Task: estimate the r2SCAN meta-GGA result for YOsAl2 (space group Cmcm).
Answer: D_calc 7.20 g/cc, decomposition energy (negative if stable) 93 meV atom⁻¹, energy of cohesion 5.38 eV atom⁻¹ and DOS at the Fermi level 0.71 per eV per atom